DFT results

| compound | space group | theory | remark | result |
|---|---|---|---|---|
| Sn2FeTaO6 | Fm-3m | DFT-PBE | not the ground state | magnetic moment 0.5 μ_B/atom |
| AgCrMn3O8 | C2/m, no. 12 | DFT-PBEsol | - | E_f -1.6 eV atom⁻¹ |